At the r²SCAN+rVV10 level, KGeO6I (space group P312, #149) shows a mean electron effective mass of 0.62 m_e.

At the LDA level, InAlS2Se (space group Cmc21) shows a mean electron effective mass of 0.22 m_e.

At the r2SCAN level, NbTaO5 (space group Pmc2_1, #26) shows a mean electron effective mass of 0.76 m_e.

At the PBEsol level, Ga2CuAuO4 (space group P-6m2, #187) (remark: doubtful: the gap is so narrow that the bands may be inverted) shows a mean electron effective mass of 0.43 m_e.